Simulation summary

- gaseous FeI, name: iron monoiodide: PBE0-D3(BJ)//ωB97X-D3(BJ) (remark: not checked against measurements; a ground state's spin is unsure; probably a little low, as the bonds to iodine come out too short) vertical electron affinity 1.62 eV
- amorphous In-Ga-Zn oxide (In:Ga:Zn = 1:1:4), Zn atom (bonded to 4 O at 1.94 to 2.09 Å) (the higher in coupling of 2 such), defect-free, quenched sample 3: HSE06 on r2SCAN geometries (remark: such values missed their lab check; a learned potential made the glass) quadrupole coupling C_Q of ⁶⁷Zn 21.8 MHz
- Sn(NMe2)4 adsorbed on AlN(0001), with NH2 on three in four of the top Al atoms and NH3 on the rest, coverage 1.00 per nm², intact: r2SCAN+rVV10 (remark: the slab has an unscreened polarization field) net Bader charge on the adsorbate 0.00 e, vacuum level shift on adsorption -0.11 eV
- reaction cyclo[C(CHCH3)CHCHCHCH]* → cyclo[C(CHCH2)CHCHCHCH]* + H* on Al-terminated RuAl(100): optB88-vdW//rev-vdW-DF2 (remark: the same calculation in rev-vdW-DF2 missed its lab check) activation barrier from the adsorbed reactant 1.27 eV, energy of the transition state relative to the gas-phase reactant -1.40 eV